Calculated properties

DFT (LDA) predicts that YTlGe [Cmcm] has a volume of 22.6 Å³/atom.